Crystal  Space group  Functional  Result
Na3Cr2PuS6  C2/m  r2SCAN meta-GGA  nearest neighbours (Cr–S) 2.47 Å; nearest neighbours (Na–S) 2.72 Å; nearest neighbours (Pu–S) 2.73 Å
YPdIn6  P4/mmm  r2SCAN meta-GGA  nearest neighbours (In–In) 2.71 Å; nearest neighbours (Pd–In) 2.76 Å; nearest neighbours (Y–In) 3.47 Å
Sr4Th3UN8  R-3m  r2SCAN meta-GGA  nearest neighbours (U–N) 2.36 Å; nearest neighbours (Th–N) 2.47 Å; nearest neighbours (Sr–N) 2.74 Å
K2CaMnBr6  R-3  r²SCAN+U+rVV10  nearest neighbours (Mn–Br) 2.68 Å; nearest neighbours (Ca–Br) 2.86 Å; nearest neighbours (K–Br) 3.24 Å